{"formula": "monoclinic NdH₂O₂Cl", "sg": "P2₁/m, No. 11", "case": "point defect Va_O⁰ (site 1 of 2), 24-atom simulation cell, with respect to the elemental phases", "xc": "SCAN+rVV10", "remark": "doubtful: it includes the strain energy of another functional's geometry", "defect formation enthalpy ΔHf [eV]": 4.4}
{"formula": "rhombohedral Mg₂Ni₃As", "sg": "R3̄m, No. 166", "case": "point defect Va_Ni⁰, 24-atom simulation cell, with respect to the elemental phases", "xc": "HSE06", "remark": "doubtful: it includes the strain energy of another functional's geometry", "defect formation enthalpy ΔHf [eV]": 1.1}
{"formula": "orthorhombic MgZr₃", "sg": "Pmmn, No. 59", "case": "point defect Mgᵢ⁰, 32-atom supercell, Mg-rich conditions", "xc": "r2SCAN", "defect formation enthalpy ΔHf [eV]": 3.2}
{"formula": "rhombohedral InAl₃As₂Sb₂", "sg": "R3m, No. 160", "case": "point defect Sb_In⁰, 32-atom simulation cell, with respect to the elemental phases", "xc": "r2SCAN", "defect formation enthalpy ΔHf [eV]": 2.2}
{"formula": "Mg6CoNiO8", "sg": "P4/mmm", "case": "neutral O vacancy (next to 6 Mg), 32-atom cell, from the pure elements", "xc": "PBEsol", "defect formation enthalpy ΔHf [eV]": 6.3}
{"formula": "monoclinic Rb₂Si₂Se₅", "sg": "C2/c, No. 15", "case": "point defect Va_Se⁰ (site 6 of 6), 36-atom simulation cell, with respect to the elemental phases", "xc": "MACE-MPA-0 (machine-learned potential)", "defect formation enthalpy ΔHf [eV]": 1.3}
{"formula": "trigonal ordered Si₀.₅Sn₀.₅", "sg": "P3m1, No. 156", "case": "point defect Va_Sn⁰ (site 3 of 4), 32-atom supercell, Sn-rich conditions", "xc": "N12", "remark": "doubtful: it includes the strain energy of another functional's geometry", "defect formation enthalpy ΔHf [eV]": 2.3}
{"formula": "hexagonal W₃Cr₂N₅", "sg": "P6̄m2, No. 187", "case": "point defect Va_Cr⁰, 40-atom simulation cell, with respect to the elemental phases", "xc": "PET-OMat-S (machine-learned potential)", "defect formation enthalpy ΔHf [eV]": 0.6}